Computed values

Crystal	Space group	Case	Theory	Remark	CBM depth below vacuum [eV]
In3Ga2AsSb4	Cm, No. 8	(010) slab, 4.4-Å-thick slab	DFT-HSE06	-	3.56
RbBrF2	R-3m, No. 166	(11-20) slab, 9.1-Å-thick slab	N12	-	2.81
tantalum tungsten rhenium sulfide TaWReS6	Cm, No. 8	sheet, 2 layers thick	rVV10	doubtful	4.63
HfS2Cl2	-	I_Cl center in a sheet, substituted fraction x = 1/12	WC	-	4.33
zinc silicate	I-42m, No. 121	(101) slab, 8.1-Å-thick slab	DFT-HSE06	-	3.48
Sb2SeTe2	P21/m	sheet, 1 layer	rVV10	-	4.69
Sr2Au2PAs	P-6m2, No. 187	(11-20) slab, 4.4-Å-thick slab	DFT-PBEsol	-	2.94
sodium indium oxide Na5InO4	Pmmn, No. 59	(010) slab, 3.8-Å-thick slab	DFT-HSE06	-	2.25
Mg3SSe2	Cc, No. 9	(010) slab, 12.4-Å-thick slab	N12-SX	-	2.65
suredaite (PbSnS3)	-	(010) slab, 7.8-Å-thick slab	optPBE-vdW	-	4.04
Sn4SSe7	Cm, No. 8	sheet, 2 layers thick	DFT (LDA)	doubtful	5.34
magnesium cadmium sulfide MgCdS2	-	(010) film, about 13 Å thick, with zinc in place of the outermost magnesium	DFT-HSE06	-	4.61
HgInPSe	R3m, No. 160	(11-20) slab, 6.3-Å-thick slab	WC	-	4.11
SiGe	Fmmm, No. 69	(001) slab, hydrogen-terminated film, 14.6 Å thick	DFT-PBEsol	-	3.86
In4Se3S	Pm	sheet, 2 layers	r²SCAN+D3(BJ)	doubtful	4.38
Na5Cl4Br	C2/m	(010) surface, 4.0 Å film	DFT-HSE06	-	1.76